Simulation summary

We ran r2SCAN+rVV10//rev-vdW-DF2 on TaBr5* + AlCl3* -> AlBrCl3* + TaBr4* on Al-terminated Al3Ta (110) (remark: the same calculation in rev-vdW-DF2 missed its lab check; close to its periodic image, so may depend on the cell's size; further bonds break past the saddle) and found that its ETS − EIS, with the reactants adsorbed separately as the initial state is 0.66 eV.
We ran optB88-vdW//rev-vdW-DF2 on the reaction CCH2CHC* + O* → CCHCHC* + OH* on Ru(0001) (remark: the same calculation in rev-vdW-DF2 missed its lab check) and found that its ETS − EIS, with the reactants adsorbed separately as the initial state is 1.66 eV.
When the reaction Al(CH3)2* + MoO2Br2* → Al(CH3)2Br* + MoO2Br* on Mo(110) is calculated with rev-vdW-DF2 (remark: this method missed its lab check; only an estimate, as no saddle converged; a reactant or product has no intact minimum), the ETS − EIS, with the reactants adsorbed separately as the initial state is 0.32 eV.
When the elementary step RhCl(CO)2* + Si* → Rh(CO)2* + SiCl* on Rh(211) is calculated with rev-vdW-DF2 (remark: this method missed its lab check; the barrier may be too low, as DFT didn't follow the whole path; a much lower path may exist), the ETS − EIS, with the reactants adsorbed separately as the initial state is 1.55 eV.